When B on Si's site with added H near the interface of Si3N4 on Si(001) (9.3 Å into the Si from interface 1) is calculated with HSE06 (remark: one site in one model), the net spin moment of the cell at charge -1 is 1 μB and the largest atomic Hirshfeld spin population, on Si, charge state -1 is 0.27 μB.
We ran RPBE on rescaled r2SCAN geometries (VASP) on Pd on Ag's site at the coherent twin boundary on (111) in Ag [Fm-3m] (remark: not checked against measurements) and found that its E_seg at the site nearest the fault plane, negative for binding is 0.011 eV and its segregation energy at the lowest-energy site near the fault (negative = bound) is 0.006 eV.
We ran LC-ωPBE + transition-state theory with a kT/h prefactor on a Si dangling bond back-bonded to three Si atoms near the HfSiO4/Si(001) interface (0.5 Å into the Si from interface 2, the lower (001) face of Si against HfSiO4, total charge 0, reaction: Si• + HCl → Si-Cl + H) (remark: one path at one site in one model; a route with other bond changes is lower; the released atom ends up bonded, not free; not checked against measurements) and found that its log10 k_f (k_f in s⁻¹, ZPE-corrected) at 125 °C is 1.2, its log10 k_f (k_f in s⁻¹, ZPE-corrected) at 400 °C is 6.2, its log10 k_−1 (k_−1 in s⁻¹, reverse step, ZPE-corrected) at 125 °C is -18.1 and its log10 k_−1 (k_−1 in s⁻¹, reverse step, ZPE-corrected) at 400 °C is -5.2.
We ran LAK on r2SCAN geometries on an O atom (bonded to 2 In and 2 Zn; 3.63 Å from the defect) at an O vacancy (charge +2; the missing O was bonded to 1 In and 3 Zn; nearest metals Zn at 1.9 Å, Zn at 2.3 Å, In at 2.3 Å, Zn at 2.6 Å and Zn at 2.9 Å) in a-InZnO (In:Zn = 1:2) (remark: such values missed their lab check; a learned potential made the glass; the sign means little, as η is near 1) and found that its ¹⁷O QCC (C_Q) is -0.47 MHz.
When Zn-site-doped ZnTe (F-43m) with 2.8×10²⁰ Al atoms per cm³ (1.56% of that sublattice) (periodic impurity array (q = 0), undoped r2SCAN+rVV10 latt. params., w/o SOC) is calculated with TASK on r2SCAN geometries (remark: not checked against measurements), the Ω_cell × rms electron–dopant matrix element M_kk′ for k and k′ 0.90 Å⁻¹ apart at 0.42 eV from the band edge is 96 eV Å³.
We ran r2SCAN+rVV10 on a 5-atom Nb cluster on bare MgO(100) (lowest form found, unreacted with the surface) (remark: this method missed its lab check) and found that its −E_form per atom of the adsorbed cluster, relative to isolated adatoms (positive = stable) is 2.52 eV, its binding energy of one atom to the rest of the adsorbed cluster, relative to an isolated adatom (positive if bound) is 2.83 eV, its ΔE per atom relative to bulk metal is 2.58 eV, its E_b/n relative to isolated gas-phase atoms (positive = bound) is 4.18 eV and its energy to split into supported clusters of 3 and 2 atoms is 4.02 eV.
We ran HISS on V_Si near the polar-face nitrided SiO2–4H-SiC interface (3.8 Å into the 4H-SiC from interface 2, the C face, (000-1), of 4H-SiC against nitrided SiO2, at a site bonded to 4 C, Fermi level at the VBM of 4H-SiC, against Si) (remark: one site in one model; the defect moves or rebonds away from this site; its rebonding leaves an atom further out short of a bond; not checked against measurements) and found that its ΔE_f, charge state +2 is 4.05 eV and its ΔE_f, charge state +1 is 5.42 eV.
When the reaction cyclo[C(CH3)CH2CH2CH2CH]* → cyclo[C(CH3)CH2CH2CHCH]* + H* on Si-terminated ZrSi2(021) (axes c < a < b) is calculated with harmonic transition-state theory on RPBE//rev-vdW-DF2, the base-10 logarithm of the per-site reverse rate constant in s⁻¹ at 300 °C and unit coverages is 0.6 and the base-10 logarithm of the reactive sticking coefficient at 300 °C is -16.2.
We ran rev-vdW-DF2//r2SCAN+rVV10 on the etch step CH3Cl(g) → CH3 (on 1 Ti) + Cl (on 1 Ti) (CH3Cl breaking its C-Cl bond) on unpassivated TiN(100) surface (1.16 nm² surface cell) (remark: not checked against measurements; its electronic state is in doubt) and found that its adsorption energy before reaction (negative if bound) is -0.46 eV and its energy change from the separated reactants to the product is -1.77 eV.
When the product complex of the gas-phase abstraction Ru(chd)(CO)3 + O → Ru(cyclo[CH2CHCHCHCHCH])(CO)3 + OH (triplet; chd: 1,3-cyclohexadiene) is calculated with ωB97X-V, the r_Ru–O (extra reactant–reactant bond) is 2.00 Å, the Mayer bond order for the additional inter-reactant Ru-O bond is 0.84, the Hirshfeld fragment charge (first reactant) is 0.43 e and the net spin population on the first reactant fragment is 1.91.
When the reaction SiCl4* → SiCl3* + Cl* on Si-terminated NbSi2(10-12) precovered with 6.5 CH3 per nm² (surface cell area 1.53 nm²) is calculated with optB88-vdW//rev-vdW-DF2 (remark: the same calculation in rev-vdW-DF2 missed its lab check on clean surfaces' barriers; the surface itself rearranges; the barrier may be too high, as the path starts above the reactants' lowest state; may include a further rebuilding of the surface; the barrier may be too low, as DFT didn't follow the whole path), the forward activation barrier from the adsorbed reactant is 1.49 eV.
We ran PBEsol ΔSCF on r2SCAN+rVV10 geometries on a C atom (in a molecule with no bond to the surface; bonded to 3 H and Si; one of 3 alike) of intact adsorbed SiMe3(NEt2) on amorphous Al2O3 with 7.2 OH per nm² (coverage 0.90 per nm²) (remark: its lab check passed, but had no case like this; one small patch, and a learned potential made the glass; the surface is metastable, as it has a lower form) and found that its C 1s binding energy (referenced to the vacuum level of the adsorbate-free surface, calibrated to one measured line) is 289.19 eV.
We ran r2SCAN-D4/SMD//B3LYP-D4 on the aqueous cleavage of the Si-O bond of Si(OH)3-OC(O)CH3 (a cluster model of deposited SiO2) by OH⁻ (3 further explicit waters, etchant at 1 mol/L, associative path) (remark: this method missed its lab check; the change with temperature is unreliable) and found that its decadic logarithm of the Eyring–Polanyi rate per bond in s⁻¹ at 80 °C with etchant at 1 mol dm⁻³ is 5.3.
When ZrBr4 adsorbate on D0₂₃-type ZrAl3(110), Al termination is calculated with rev-vdW-DF2 (remark: this method missed its lab check on binding energies), the ΔG of adsorption at 200 °C and a pressure of 10 Pa, harmonic adsorbate model is -1.12 eV, the ΔG of adsorption at 300 °C and a pressure of 10 Pa, harmonic adsorbate model is -0.85 eV and the ΔG of adsorption at 400 °C and a pressure of 10 Pa, harmonic adsorbate model is -0.57 eV.
When Mg substituting for Si at the coincidence interface of tetragonal WSi2(110) with Ti-terminated TiN(111) (one solute atom per 0.71 nm², matched at 4:9 surface cells, rotated by 0.2°, TiN strained by 1.2% and 0.4%) is calculated with PBEsol (remark: the same calculation in r2SCAN missed its lab check; an idealized interface, with no sites tried inside the TiN; the conductor would break within itself first), the solute-induced change in the work of separation per solute atom in the Rice-Wang model, solute on the WSi2 side after fracture (negative = embrittling) is -1.03 eV.
When a Cl atom (bonded to 3 La of the surface) of reacted Cl2 (split into 2 × Cl (on La)) on hydroxylated hexagonal La2O3(0001) surface at a coverage of 10.0 OH nm⁻² (adsorbate coverage of 0.83 per nm²) is calculated with HSE06 ΔSCF on r2SCAN+rVV10 geometries (remark: not checked against measurements; one of several forms of this termination; the surface is metastable, as it has a lower form; other products may be lower; a little less sure, as it converged slowly), the Cl 2p3/2 core-level shift with respect to Cl bound to another Cl in gaseous Cl2 is -5.82 eV.
We ran rev-vdW-DF2 on the reaction 5 MoF5(g) + 34/3 SiH3CH3(g) → Mo5Si3(s) + 25/3 SiF3CH3(g) + 31/2 H2(g) + 3 CH4(g) (remark: this method missed its lab check, putting depositions too far uphill) and found that its ΔE_rxn (electronic) is -35.51 eV, its Gibbs reaction energy at 200 °C, all gases at 1 bar each is -39.47 eV, its Gibbs reaction energy at 300 °C, all gases at 1 bar each is -40.24 eV and its Gibbs reaction energy at 400 °C, all gases at 1 bar each is -41.05 eV.
We ran r2SCAN on an O atom (bonded to 2 In and 1 Zn; 3.18 Å from the defect) at interstitial H (charge +1; as a hydroxyl; nearest metals In at 2.6 Å, In at 2.6 Å, In at 2.6 Å, Ga at 2.7 Å and In at 2.8 Å) in a-In–Ga–Zn–O with cation ratio In:Ga:Zn = 3:1:1 (remark: not checked against measurements; a learned potential made the glass; includes a lasting rearrangement of the glass; without the cell's charged background, about 0.2 eV higher per unit of positive charge; with the core hole its sign may differ) and found that its O 1s XPS binding energy shift (initial-state approximation) referenced to the mean of all O sites in the defect-free film is 0.20 eV and its O 1s binding energy shift in the initial-state approximation, relative to the same atom without the defect is 0.54 eV.
We ran RPBE on the jump of one host Si atom into a neighboring Si vacancy in Ti5Si3 [P63/mcm] (3.97 Å jump with fractional vector 0.39, 0.61, 0) (remark: not checked against measurements; not relaxed in its magnetic state; another atom leaves its site on the way) and found that its saddle-point energy relative to the initial state is 5.01 eV.
We ran binary-encounter-Bethe (BEB) theory on G0W0 levels//ωB97X-D3(BJ) on gaseous RhF (name: rhodium monofluoride) (remark: not checked against measurements) and found that its total electron ionization (EI) cross-section maximum is 8.26 Å² and its electron energy at which the ionization cross section peaks is 85 eV.
We ran LAK on r2SCAN geometries on an H atom (neighbours Ga at 1.68 Å (which has 2 O), In at 1.94 Å (5 O); nearest O at 2.69 and 2.74 Å) at an O vacancy holding one H (charge 0; as H on metal; the missing O was bonded to 2 In and 1 Ga; nearest metals Ga at 1.7 Å, In at 2.0 Å, In at 2.4 Å, Ga at 3.3 Å and Zn at 3.4 Å) in non-crystalline InGaZnO4 formed by cooling at 3 kelvin per picosecond (remark: a learned potential made the glass; it may ionize in a larger cell; this form is never the stable one in HSE06) and found that its site-projected s spin magnetisation (PAW sphere) is 0.010 electrons.
When Nb [Im-3m] (in shear on (110) along [1-10], other stresses relaxed) is calculated with RPBE (remark: not checked against measurements; in r2SCAN an instability sets in before the peak), the engineering shear strain at peak shear stress is 21 %.
When As on Si's site next to interstitial N in 4H-SiC [P63mc] (in its lowest form at each charge) is calculated with DD-r2SCAN (remark: the pair may not be bound; not checked against measurements), the ε(2+/+) − E_v is 0.21 eV, the pressure coefficient of ε(+2/+1) − E_V is 3 meV/GPa and the pressure coefficient of E_C − ε(+2/+1) is 0 meV/GPa.
We ran HSE06+rVV10 on r2SCAN+rVV10 geometries on one Cs atom on free-standing monolayer 1H-MoSe2 with two neighbouring empty Se columns (where it lands, in a periodic sheet of 77 atoms) and found that its highest occupied level relative to vacuum on the atom side is -4.56 eV and its LUMO level, with the atom-side vacuum level as zero is -3.70 eV.
We ran HSE06 on a V_O–N complex near the interface of SiO2 with Si(001), model 3 (d_int = 1.8 Å (in a-SiO2, from interface #1)) (remark: one site in one model; the defect moves or rebonds away from this site; its depth differs with its charge) and found that its net spin moment of the cell at charge 0 is 1 μB, its shortest bond distance from the N atom, to a neighbouring Si, charge state 0 is 1.729 Å, its net atomic charge on the N atom from IAO population analysis, charge state 0 is -1.08 e and its largest atomic Hirshfeld spin population, on Si, charge state 0 is 0.49 μB.
When the reaction Sc(Me-amd)Cp2* → Sc(Me-amd)(Cp)* + (Cp)* on Al/Sc-terminated Al3Sc(111) precovered with 6.9 CH3 per nm² (2.03 nm² cell, Me-amd: N,N'-dimethylacetamidinate) is calculated with harmonic transition-state theory on r2SCAN+rVV10//rev-vdW-DF2 (remark: the same calculation in rev-vdW-DF2 missed its lab check on clean surfaces' barriers; only an estimate, as no saddle converged; may be too fast, as any rise to the separated fragments isn't counted), the log10(k_1/s⁻¹), forward step, T = 200 °C is -9.0, the log10(k_1/s⁻¹), forward step, T = 300 °C is -5.4, the log10(k_1/s⁻¹), forward step, T = 400 °C is -2.9 and the log10(s_r) at 300 °C, with s_r the reactive sticking coefficient without blocking by the layer is -18.5.
When the elementary step SiHCl3* → SiCl3* + H* on δ-phase Ni2Si(100) in the b < a < c axis setting (Ni termination) with Si pre-adsorbed at 13.4 per nm² (surface cell area 1.05 nm²) is calculated with RPBE//rev-vdW-DF2 (remark: the surface itself rearranges; it binds differently on the clean surface), the change in transition-state energy from the clean surface, with both energies relative to the gas is 1.41 eV.
We ran HSE06 on r2SCAN geometries on α-Ga2O3 (R-3c) with F on 4.17% of the O sites (2.6×10²¹ cm⁻³) (periodic array of neutral dopants, at the undoped r2SCAN lattice, no spin-orbit coupling) (remark: not checked against measurements) and found that its penetration of the Fermi level into the rigid conduction band of the undoped host filled with as many electrons is 1.841 eV and its Fermi-level density of states N(E_F) for the same number of electrons in rigid host bands is 2.9e+21 per eV per cm³.
We ran r2SCAN+rVV10 on monoclinic (P21/c) ZrO2 with Al on 6.25% of the cation sites and H on 3.12% of the anion sites (stress-free, one quasi-random Zr30Al2O62H2 cell) (remark: not checked against measurements) and found that its average ion-clamped dielectric constant ε_∞ is 4.80.
When β-Ga2O3:Re (C2/m) with [Re] = 1.6×10²¹ cm⁻³ (4.17% of the Ga sites) (ordered array of neutral impurities, 6 nearest-neighbor O, pure host's r2SCAN lattice, local symmetry C_s, spin-orbit coupling neglected) is calculated with LAK on r2SCAN geometries (remark: not checked against measurements; dopant states pin the Fermi level, so the carrier count is an estimate), the centroid of the majority-spin Re d resonance in the conduction band, measured from the valence band maximum is 6.67 eV, the lower edge of the majority-spin Re d band in the conduction band relative to the VBM is 6.49 eV, the top of the Re d level in the majority-spin channel of the conduction band above the valence band maximum is 7.03 eV, the filling of the majority-spin rhenium d level in the conduction band is 0.0 % and the Re character of the majority spin Re d-derived conduction-band level is 36 %.
We ran r2SCAN+rVV10 on the reaction O-H* + O-SnMe3* → (O)2SnMe2* + CH4 (later ligand exchange; following O-H* + SnMe4 → O-SnMe3* + CH4; the grafted Sn is bonded to one O of the surface) on rutile SnO2(110), hydroxylated with 4.7 terminal OH/nm² and 4.7 bridging OH/nm² (1.29 nm² surface cell) (remark: not checked against measurements; sensitive to the slab's thickness) and found that its overall reaction energy, products separated is -0.20 eV, its energy change of reaction up to the adsorbed products is -0.36 eV and its energy of desorption of the gaseous product is 0.16 eV.
We ran HSE06 ΔSCF on r2SCAN+rVV10 geometries on a surface O atom (bonded to H and Hf, and to Ta of the adsorbate; donating an H bond to O; 1.5 Å below the adsorbate-free surface's top heavy atom) beside intact adsorbed TaF5 on amorphous HfO2 with 6.7 OH per nm² (coverage 0.84 per nm²) (remark: its lab check passed, but had no case like this; one small patch, and a learned potential made the glass) and found that its O 1s binding energy (referenced to the vacuum level of the adsorbate-free surface, calibrated to one measured line) is 536.29 eV and its O 1s binding energy shift relative to the substrate peak is 1.94 eV.